{"compound": "Rb2NiSb2", "system": "(100) thin film, about 7 Å thick (on the ordered crystal's own axes), with As for the outermost Sb", "method": "HSE12", "E_vac − E_CBM [eV]": 1.0}